Simulation summary

Pt(111)/w-Al0.67Sc0.33N(0001)/Pt(111) capacitor in short circuit, 8 cation planes thick, ordered alloy with zigzag chains of the rarer cation, fcc Pt strained to fit the film, abrupt single-domain model, with 1/3 N removed and 1/3 O added for each outermost cation at its top interface, polarized toward the top interface
functional: r2SCAN+rVV10
remark: not checked against measurements
out-of-plane polarization in the film's middle as a share of the bulk's: 98 %

a shorted capacitor of wurtzite Al0.75Y0.25N (0001) between Cu(111) electrodes, 8 cation planes thick, ordered alloy with zigzag chains of the rarer cation, fcc Cu strained to fit the film, abrupt single-domain model
functional: r2SCAN+rVV10
remark: not checked against measurements
out-of-plane polarization in the film's middle as a share of the bulk's: 100 %

a shorted capacitor of wurtzite Al0.67Sc0.33N (0001) between Co-ended CoAl(001) electrodes, 8 cation planes thick, ordered alloy with zigzag chains of the rarer cation, CsCl-type CoAl strained to fit the film, abrupt single-domain model
functional: r2SCAN+rVV10
remark: not checked against measurements
out-of-plane polarization in the film's middle as a share of the bulk's: 92 %

MFM capacitor at V = 0 (film: Pca21 ZrO2 (001), both electrodes: WN (0001) with N termination), 8 cation planes thick, NiAs-type WN strained to fit the film, abrupt single-domain model, polarization counted from cubic fluorite
functional: r2SCAN+rVV10
remark: not checked against measurements; the electrode is strained by up to 6.8%; an electrode reconstructed
out-of-plane polarization in the film's middle as a share of the bulk's: 141 %

WZ AlN(0001) between N-terminated WN(0001) plates with no voltage across them, 8 cation planes thick, NiAs-type WN strained to fit the film, abrupt single-domain model
functional: r2SCAN+rVV10
remark: not checked against measurements; an electrode reconstructed
out-of-plane polarization in the film's middle as a share of the bulk's: 100 %

short-circuited MIM structure (insulator: wurtzite AlN(0001), electrodes: VN(001)), 8 cation planes thick, rock-salt VN strained to fit the film, abrupt single-domain model
functional: r2SCAN+rVV10
remark: not checked against measurements; the electrode is strained by up to 7.3%; an electrode reconstructed
out-of-plane polarization in the film's middle as a share of the bulk's: 100 %

polar o-phase (Pca21) HfO2(001) capacitor with LaO-terminated LaNiO3(001) top and bottom electrodes shorted together, 8 cation planes thick, cubic perovskite LaNiO3 strained to fit the film, abrupt single-domain model, polarization counted from cubic fluorite
functional: r2SCAN+rVV10
remark: not checked against measurements; the electrode is strained by up to 6.6%; an electrode reconstructed
out-of-plane polarization in the film's middle as a share of the bulk's: 97 %

a shorted capacitor of polar (Pca21) ZrO2 (001) between Zr-ended ZrN(111) electrodes, 8 cation planes thick, rock-salt ZrN strained to fit the film, abrupt single-domain model, polarization counted from cubic fluorite
functional: r2SCAN+rVV10
remark: not checked against measurements; the electrode is strained by up to 6.2%; a band edge is near the Fermi level in r2SCAN+rVV10, so carriers may spill into the film
out-of-plane polarization in the film's middle as a share of the bulk's: 88 %